Calculated properties

MoWSTe2Se (Pmn21) / HSE06 (remark: doubtful: it includes the strain energy of another functional's geometry) / ΔH_mix relative to WMoSSe3 (Pmn21) and WMoSTe3 (Pmn21) -13.59 meV/atom